α-quartz silica (P3221, No. 154), (Al_{Si} + N_{O}) complex, charge 0, spin 1, about C1 symmetry, nucleus: O with 2 Si at 1.59 to 1.62 Å, 2.61 Å from the atom with the most spin by DD-PBE0 on HSE06 geometries => isotropic ¹⁷O hyperfine coupling a -9.07 MHz, axial ¹⁷O hyperfine coupling b (A∥ = a + 2b) -2.41 MHz, quadrupole coupling eQVzz/h of ¹⁷O -5.26 MHz, net spin on the atom (in its Voronoi cell) 0.029 electrons
α-alumina, La_{Al}, charge +2, spin 1, about C1 symmetry, nucleus: O with 4 Al at 1.86 to 1.99 Å, 2.57 Å from the atom with the most spin by PBEsol on HSE06 geometries => isotropic ¹⁷O hyperfine coupling a -1.52 MHz, axial ¹⁷O hyperfine coupling b (A∥ = a + 2b) -4.24 MHz, quadrupole coupling eQVzz/h of ¹⁷O 1.70 MHz, net spin on the atom (in its Voronoi cell) 0.052 electrons
monoclinic HfO2 (P21/c), B on Hf's site, charge +1, spin 1, about C1 symmetry, nucleus: O with 3 Hf at 2.21 to 2.28 Å and 2 O at 2.51 to 2.53 Å, with the most spin by DD-PBE0 on HSE06 geometries (remark: a lower, rearranged state exists) => isotropic ¹⁷O hyperfine coupling a -23.4 MHz, axial ¹⁷O hyperfine coupling b (A∥ = a + 2b) -61.7 MHz, quadrupole coupling eQVzz/h of ¹⁷O -14.2 MHz, net spin on the atom (in its Voronoi cell) 0.832 electrons
IGZO (P2/m, No. 10), (Ga_{Zn} + Zn_{Ga}) complex, Ga and Zn ordered in rows, charge +1, spin 1/2, about C1 symmetry, nucleus: O with 1 Zn at 1.97 Å and 3 In at 2.17 to 2.19 Å, 2.92 Å from the atom with the most spin by hybrid DFT (HSE06) => isotropic ¹⁷O hyperfine coupling a -3.74 MHz, axial ¹⁷O hyperfine coupling b (A∥ = a + 2b) -5.68 MHz, quadrupole coupling eQVzz/h of ¹⁷O -0.76 MHz, field-gradient asymmetry η 0.62, net spin on the atom (in its Voronoi cell) 0.030 electrons, net s spin on the atom (in its PAW sphere) 0.001 electrons